First-principles data

An ordered monolayer of the sulfonic acid C18H38O3S (R-SO3H → RSO3* + H*, R = octadecyl, H* on a surface anion) on bare monoclinic HfO2(001) (3.79 molecules per nm², 1 per cell) was studied in BEEF-vdW on rev-vdW-DF2 geometries (remark: not checked against measurements), where its SAM formation energy per molecule vs the unfunctionalized surface and gas-phase precursor (negative if exothermic) equals -3.34 eV. An ordered monolayer of the thiol C11H24S (R-SH → RS* + H*, R = undecyl, H* on a surface anion) on bare (0001) surface of α-Al2O3 (2.56 molecules/nm², 1 per cell) was studied in optB88-vdW on rev-vdW-DF2 geometries (remark: not checked against measurements), where its SAM formation energy per molecule vs the unfunctionalized surface and gas-phase precursor (negative if exothermic) equals -2.75 eV.